First-principles data

## bilayer model 2 of a-SiO$_{2}$ on top of a-InGaZnO$_{4}$, O vacancy with added 2 Cl (charge 0; 1.9 Å into the amorphous InGaZnO4 from the interface; nearest its centre are Cl at 1.4 Å, Zn at 1.7 Å and Zn at 2.1 Å) in a stack
PBEsol on HSE06 geometries results
remark: atoms' shifts narrowly missed their lab check; one small model of the interface; includes a wider rearrangement of the stack
initial-state Zn 2p XPS shift produced by the defect at a single atomic site 1.7 Å from its center: 0.58 eV
initial-state Zn 2p XPS shift produced by the defect at a single atomic site 2.1 Å from its center: 0.60 eV
initial-state O 1s XPS shift produced by the defect at a single atomic site 2.5 Å from its center: 0.18 eV
defect-induced O 1s core-level binding energy shift (initial-state approximation, single atom at 2.9 Å from the defect centre, 3rd highest in value of 3 groups there): -0.55 eV
initial-state defect-induced O 1s BE shift (mean of 2 atoms, 2.9 Å from the defect's centre, 2nd highest of 3 sorts there): -0.09 eV
change in O 1s binding energy on introducing the defect (initial-state model, single-atom value, highest among 3 kinds of site 2.9 Å from the defect centre): 0.07 eV

## bare, unpassivated (0001) surface of the α polymorph of Al$_{2}$O$_{3}$, N atom (bonded to 2 C and Ta, and to Al of the surface; N-C 1.48 to 1.49 Å, N-Ta 2.44 Å, N-surface Al 1.94 Å) of intact adsorbed Ta(NMe2)5, coverage 0.73 per nm²
PBEsol ΔSCF on r²SCAN+rVV10 geometries results
remark: its lab check passed, but had no case like this; partly dissociated, with a bond stretched by over 18%; at best metastable, as a reacted form is lower
N 1s binding energy (referenced to the vacuum level of the adsorbate-free surface, calibrated to one measured line): 403.59 eV